formula & space group & theory & result \\
\hline
monoclinic AgPd4O8 (silver palladium oxide) & C2/m & HSE06 & theoretical energy band gap 0.1 eV \\
tetragonal MgSc4Se5 (magnesium scandium selenide) & I4/m & r2SCAN & electric field gradient V_zz at Mg 0.14 ×10²¹ V/m²; quadrupole asymmetry parameter for magnesium 0.00; size of the Mg NMR quadrupolar coupling C_Q 0.671 MHz; position of the highest-frequency peak in the magnesium NQR spectrum 0.201 MHz; electric field gradient V_zz at Sc 0.12 ×10²¹ V/m²; quadrupole asymmetry parameter for scandium 0.94 \\